Calculated properties

Formula; Theory; Remark; Exchange diffusion barrier with a surface atom [eV]
single Mo adatom on one pseudomorphic layer of Ir grown on Cu(111); DFT (PBEsol); "not checked against measurements; the added element's arrangement is assumed"; 1.132